Y3Mn3S8 (space group R-3m), neutral S-on-Mn antisite (6-fold site), 28-atom cell; N12 (remark: not the ground state); mean density of states in a window of roughly ±0.4 eV centred on EF: 0.254 states/eV per atom; electron spin polarization in an energy window around EF: -25.65 %; net spin magnetic moment per cell: 24.04 Bohr magnetons; largest atomic spin magnetic moment: 4.112 Bohr magnetons
ScTiMn4 (space group F-43m), Zr substituting for Sc, 1 in 4; WC; mean density of states in a window of roughly ±0.4 eV centred on EF: 1.180 states/eV per atom; electron spin polarization in an energy window around EF: 31.40 %; net spin magnetic moment per cell: 9.347 Bohr magnetons; largest atomic spin magnetic moment: 0.775 Bohr magnetons
filled skutterudite Ge12LaPt4, Pt_i^{×} center, 34-atom cell; DFT-HSE06; mean density of states in a window of roughly ±0.4 eV centred on EF: 0.292 states/eV per atom
Ag5Cu2 (space group I4/mmm, No. 139), V_Ag^{×} center (site 3 of 3), 35-atom cell; DFT-PBEsol; mean density of states in a window of roughly ±0.4 eV centred on EF: 0.276 states/eV per atom
PtRhSi2Y (space group Cmme, No. 67), Ca_Y center, 1 in 6; r²SCAN+SOC; mean density of states in a window of roughly ±0.4 eV centred on EF: 0.317 states/eV per atom
AgCuScY (space group P4mm, No. 99); DFT (LDA); mean density of states in a window of roughly ±0.4 eV centred on EF: 0.869 states/eV per atom
SbZr (space group Cmcm, No. 63), V_Sb^{×} center (9-fold site), 36-atom cell; r²SCAN+D3(BJ)-ATM; mean density of states in a window of roughly ±0.4 eV centred on EF: 0.579 states/eV per atom
BPt2 (space group P6_3/mmc, No. 194), Sb_Pt center, 1 in 16; BLYP; mean density of states in a window of roughly ±0.4 eV centred on EF: 0.382 states/eV per atom